Computed values

According to PBEsol ΔSCF on r²SCAN+rVV10 geometries, a surface O atom (bonded to Si, and to W of the adsorbate; 0.4 Å below the adsorbate-free surface's top heavy atom) beside the adsorbed product of the step O-H* + O-W(NtBu)2(NMe2)* → (O)2W(NtBu)2* + HNMe2 (earlier: W(NtBu)2(NMe2)2 binds at O-H and loses NMe2 as HNMe2) on amorphous SiO2 with a surface OH density of 4.1 nm⁻² (areal coverage of 0.69 per square nanometer) (remark: its lab check passed, but had no case like this; one small patch, and a learned potential made the glass; the surface is metastable, as it has a lower form; the product may have lower forms) has a core-level O 1s binding energy (from the vacuum level of the adsorbate-free surface, calibrated to one measured line) of 537.09 eV and a core-level O 1s binding-energy shift (relative to the substrate's own line) of -1.07 eV. At the ωB97X-D3(BJ) level, an intermediate of the gas-phase ligand exchange Ni(acac)2 + BH3 → NiH(acac) + BH2OC(CH3)(CHC(CH3)(O)) (triplet, with both the old and the new bonds; acac: acetylacetonate) shows a Ni-O distance (bond that the reaction breaks) of 1.97 Å, a Ni-O Mayer bond order (bond that the reaction breaks) of 0.69, a B-H distance (bond that the reaction breaks) of 1.27 Å, a B-H Mayer bond order (bond that the reaction breaks) of 0.77, a Ni-H distance (bond that the reaction forms) of 1.95 Å and a Ni-H Mayer bond order (bond that the reaction forms) of 0.24. According to ωB97X-D3(BJ), gaseous AsO2I (name: iododioxoarsenic) has a Hirshfeld charge on the As atom of 0.60 e, a Hirshfeld charge on each O atom of -0.34 e and a Hirshfeld charge on the I atom of 0.09 e. At the PBEsol ΔSCF on r²SCAN+rVV10 geometries level, an O atom (in CO; bonded to C, and to Zn of the surface) of reacted CO (turned into CHO2 (with OH from the slab, on In and Zn)) on amorphous InGaZnO4 with a surface OH density of 6.9 nm⁻² (areal coverage of 0.86 per square nanometer) (remark: not checked against measurements; one small patch, and a learned potential made the glass; the surface is metastable, as it has a lower form; other products may be lower) shows a core-level O 1s binding-energy shift (relative to O bonded to C in gaseous CO) of -5.50 eV. According to DFT (r2SCAN), an O atom (bonded to 2 In and 2 Zn at 2.01 to 2.22 Å) in amorphous 4:1:1 indium-gallium-zinc oxide (pristine, quenched model 2) (remark: such values missed their lab check; a learned potential made the glass) has a quadrupole coupling C_Q of ¹⁷O of -2.03 MHz and a field-gradient asymmetry η of 0.66. At the rev-vdW-DF2 level, adsorbed CO2 on clean NiAl(110) (molecularly adsorbed at 1.08 per nm²) (remark: at best metastable, as a reacted form is lower in r2SCAN+rVV10) shows a shortest bond from adsorbate C to surface Ni of 1.91 Å. According to ωB97M-V//PBE0-D3(BJ), gaseous RhCp(CO)(NMe3) has a ground-state spin multiplicity of 1. At the RPBE//rev-vdW-DF2 level, the reaction Rh(C2H5)Cl2* + H* → RhCl2* + C2H6* on Al/Rh-terminated RhAl(110) shows an activation barrier from the separately adsorbed reactants of 0.81 eV. According to ωB97X-D3(BJ), gaseous GeHFCl2⁻ (doublet, anion of: dichlorofluorogermane) has a Ge-H distance of 1.560 Å, a Ge-F distance of 1.775 Å, a Ge-Cl distance (center to ligand) of 2.376 Å, a Cl-Ge-Cl angle of 159 degrees, a Cl-Ge-F angle of 96 degrees and a Cl-Ge-H angle of 97 degrees. According to RPBE//rev-vdW-DF2, SiCl2CH3* → CH3* + SiCl2* over the Si-terminated (011) facet of RhSi (MnP-type structure, b < a < c) (remark: not checked against measurements) has a reaction energy (each species adsorbed separately) of -0.50 eV. At the optB88-vdW//rev-vdW-DF2 level, the reaction COOH* → CO2* + H* on Ru(10-15) (remark: the same calculation in rev-vdW-DF2 missed its lab check) shows an activation barrier from the adsorbed reactant of 0.80 eV. At the B2GP-PLYP-D3(BJ)//ωB97X-D3(BJ) level, I-atom loss on electron ionization of gaseous RuI2 (products: RuI⁺ + I + 2 e⁻) (remark: not checked against measurements; includes a large, rough spin-orbit shift) shows a thermochemical threshold energy at 0 K of 10.51 eV. According to PBEsol (partly with r²SCAN force constants) + T-matrix and Boltzmann transport, carbon-site beryllium (Be_C) in 4H-silicon carbide (P63mc) (4H polytype, Be displaced from the quasi-cubic C site into a vacancy-interstitial-like configuration, q = +4, defect density 1e20 cm^-3, without phonon-carrier scattering) (remark: the same calculation in r2SCAN missed its lab check on dopants that give free carriers; the defect's scattering is probably a little low; from a small supercell, whose images affect the defect strongly) has a mean phonon-defect scattering rate (2 THz) of 0.35 ns⁻¹, a mean phonon-defect scattering rate (3 THz) of 2.7 ns⁻¹, a mean phonon-defect scattering rate (4 THz) of 61 ns⁻¹, a mean phonon-defect scattering rate (6 THz) of 200 ns⁻¹, a mean phonon-defect scattering rate (8 THz) of 120 ns⁻¹ and a mean phonon-defect scattering rate (12 THz) of 160 ns⁻¹. According to HSE06 + Boltzmann transport with a constant mean free path, epsilon-InNi (P6/mmm) (cell and coordinates from the r²SCAN meta-GGA) (remark: the same calculation in r2SCAN missed its lab check; so anisotropic that a polycrystal's value can lie far from the mean) has an ordinary weak-field Hall coefficient at 295 K (negative if electron-like) (field along a) of 1.25 ×10⁻¹⁰ m³/C, an ordinary weak-field Hall coefficient at 295 K (negative if electron-like) (field along c) of -15.2 ×10⁻¹⁰ m³/C and an ordinary weak-field Hall coefficient at 295 K (negative if electron-like) (averaged over directions) of -4.23 ×10⁻¹⁰ m³/C. According to dielectric-dependent range-separated hybrid r²SCAN, interstitial Ni inside the layer in free-standing monolayer GaSe (remark: such values missed their lab check) has a transition level above valence band (+1/0) of 1.46 eV, a transition level below conduction band (+1/0) of 2.27 eV, a transition level relative to the vacuum level (+1/0) of -5.33 eV, a transition level above valence band (0/-1) of 3.43 eV, a transition level below conduction band (0/-1) of 0.30 eV and a transition level relative to the vacuum level (0/-1) of -3.36 eV. According to hybrid DFT (HSE06), a vacancy of O next to a vacancy of Zr in monoclinic ZrO2 (P21/c) (charge -1, spin 1/2, on the O site with 3 Zr at a mean 2.09 Å, about C1 symmetry, nucleus: Zr with 7 O at 2.02 to 2.29 Å, 2.15 Å from the atom with the most spin) (remark: this charge is never the stable one; the isotropic part is numerically unsure by about 3 MHz; the isotropic part lacks core polarization) has an isotropic ⁹¹Zr hyperfine coupling a of 12.9 MHz.